Computed values

[r²SCAN] LuYAg6 (R-3m): DOS within ~0.2 eV of EF = 0.532 states/eV per atom
[GGA-PBEsol] ordered Hf0.4Ti0.6N (R-3m), +0.8% [0001] uniaxial strain: DOS within ~0.2 eV of EF = 0.376 states/eV per atom, strain energy Es = 0.781 meV per atom, σ_uniaxial (tensile > 0) = 3.036 GPa
[GGA-PBE] NbV3Si3Ge (Pm): DOS within ~0.2 eV of EF = 0.560 states/eV per atom
[DFT-LDA] MoP2 (C2/m), [010] axis strained by +2%, remaining dimensions unchanged: DOS within ~0.2 eV of EF = 0.253 states/eV per atom, strain energy Es = 5.641 meV per atom, σ_uniaxial (tensile > 0) = 6.160 GPa
[rSCAN] rock-salt InP (Fm-3m): DOS within ~0.2 eV of EF = 0.493 states/eV per atom, Fermi-surface average of vF = 7.107 10⁵ m/s, Voigt–Reuss–Hill shear modulus = 42.49 GPa, Young's modulus (Voigt–Reuss–Hill average) = 109.3 GPa, energy difference ΔE with respect to the zincblende phase = 284.9 meV per atom; vs experiment: InP (F-43m): shear modulus = 34 GPa, Young's modulus = 89 GPa
[r²SCAN] GeNb3C3Sn (Pmm2): DOS within ~0.2 eV of EF = 0.371 states/eV per atom
[GGA-PBE] CuCo3 (R-3m): DOS within ~0.2 eV of EF = 1.020 states/eV per atom, Fermi-surface average of vF = 2.983 10⁵ m/s, spin polarization ratio near the Fermi energy = -68.80 %, highest spin moment of any atom = 1.668 Bohr magnetons
[AM05] Ag6CSe (P-6m2), at 12 GPa: DOS within ~0.2 eV of EF = 0.272 states/eV per atom
[GGA-PBEsol] ThPt2Si2 (I4/mmm), -2.4% biaxial strain in the (100) plane: DOS within ~0.2 eV of EF = 0.461 states/eV per atom, strain energy Es = 20.30 meV per atom, mean in-plane stress σ∥ (positive = tensile) = -7.981 GPa
[r²SCAN] Sn2PbSi (P21/m), on the lattice of Sn2GeSi: DOS within ~0.2 eV of EF = 0.348 states/eV per atom
[DFT-LDA] NbWSe2Te2 (P3m1): DOS within ~0.2 eV of EF = 0.572 states/eV per atom
[DFT-LDA] ZrW2N3 (P-3m1): DOS within ~0.2 eV of EF = 0.432 states/eV per atom
[GGA-PBE] CoCu3 (Pmmm), biaxially strained by +3% in the (001) plane: DOS within ~0.2 eV of EF = 0.920 states/eV per atom, Fermi-surface average of vF = 2.859 10⁵ m/s, spin polarization ratio near the Fermi energy = -65.19 %, highest spin moment of any atom = 1.535 Bohr magnetons, strain energy Es = 18.59 meV per atom, mean in-plane stress σ∥ (positive = tensile) = 7.811 GPa
[GGA-PBE] Ti6IrAu (Pm-3): DOS within ~0.2 eV of EF = 1.208 states/eV per atom
[revPBE] nickeline (NiAs) (P63/mmc), at 10 GPa: DOS within ~0.2 eV of EF = 0.532 states/eV per atom, Fermi-surface average of vF = 5.592 10⁵ m/s
[PW91] Ni2AuPb (Fm-3m), keeping the Ni2AuSn lattice: DOS within ~0.2 eV of EF = 0.535 states/eV per atom, Fermi-surface average of vF = 6.471 10⁵ m/s, highest spin moment of any atom = 0.000 Bohr magnetons
[AM05] cubic perovskite BaRuO3 (Pm-3m), sheared by +2.25% between the [110] and [001] axes: DOS within ~0.2 eV of EF = 0.765 states/eV per atom, spin polarization ratio near the Fermi energy = 4.94 %, highest spin moment of any atom = 0.724 Bohr magnetons, strain energy Es = 1.900 meV per atom, τ_shear = 2.130 GPa
[DFT-LDA] NbMo (Cmmm): DOS within ~0.2 eV of EF = 0.587 states/eV per atom, Fermi-surface average of vF = 8.052 10⁵ m/s
[GGA-PBE] ordered W0.8Mo0.2N (Cm), at p = 4 GPa: DOS within ~0.2 eV of EF = 0.535 states/eV per atom
[PBE+U] double perovskite Sr2FeCoO6 (Fm-3m): DOS within ~0.2 eV of EF = 0.505 states/eV per atom, spin polarization ratio near the Fermi energy = -59.90 %, highest spin moment of any atom = 3.619 Bohr magnetons
[GGA-PBE] MoN (P63/mmc): DOS within ~0.2 eV of EF = 0.398 states/eV per atom
[r²SCAN] Ni2Pd4Ge2Si (Pm): DOS within ~0.2 eV of EF = 0.238 states/eV per atom
[r²SCAN] CoCu (P-6m2): DOS within ~0.2 eV of EF = 0.537 states/eV per atom, Fermi-surface average of vF = 5.236 10⁵ m/s, spin polarization ratio near the Fermi energy = -46.82 %, highest spin moment of any atom = 1.840 Bohr magnetons
[LAK] HgPbO3 (R32), +2% equibiaxial strain in (0001), other strain components zero (remark: doubtful): DOS within ~0.2 eV of EF = 0.086 states/eV per atom
[DFT-LDA] TiAgCoAl (Pmmm), keeping the TiRhCoAl lattice: DOS within ~0.2 eV of EF = 0.882 states/eV per atom, Fermi-surface average of vF = 3.112 10⁵ m/s, highest spin moment of any atom = 0.001 Bohr magnetons
[DFT-LDA] Ru4CuAl5 (P-6m2), keeping the Ag4CuAl5 lattice: DOS within ~0.2 eV of EF = 0.696 states/eV per atom
[WC] Co4Ni3Cu (Pmmm), +3% uniaxial strain along [010]: DOS within ~0.2 eV of EF = 1.113 states/eV per atom, spin polarization ratio near the Fermi energy = -71.55 %, highest spin moment of any atom = 1.637 Bohr magnetons
[r²SCAN] AlW2Mo3 (Pm), biaxially strained by +2% in the (100) plane: DOS within ~0.2 eV of EF = 0.534 states/eV per atom, strain energy Es = 17.29 meV per atom, mean in-plane stress σ∥ (positive = tensile) = 8.708 GPa
[GGA-PBEsol] ZrTi2Ta2N5 (R3m): DOS within ~0.2 eV of EF = 0.410 states/eV per atom
[DFT-LDA] TiTaC2 (P4/mmm): DOS within ~0.2 eV of EF = 0.290 states/eV per atom, Fermi-surface average of vF = 6.857 10⁵ m/s
[vdW-DF] CrPd3 (R-3m) (remark: not the ground state): DOS within ~0.2 eV of EF = 1.221 states/eV per atom, Fermi-surface average of vF = 3.129 10⁵ m/s, spin polarization ratio near the Fermi energy = 28.25 %, highest spin moment of any atom = 1.675 Bohr magnetons
[GGA-PBEsol] Pt3CoGeSi3 (Pm), biaxially strained by -1.5% in the (001) plane: DOS within ~0.2 eV of EF = 0.281 states/eV per atom, strain energy Es = 6.579 meV per atom, mean in-plane stress σ∥ (positive = tensile) = -4.901 GPa